Simulation summary

## MnNiSe3 (space group R-3)
mBEEF results
remark: not the ground state; doubtful: it includes the strain energy of another functional's geometry
ΔE_mix vs. R-3 Ni2Se3 and R-3 Mn2Se3: 43.53 meV per atom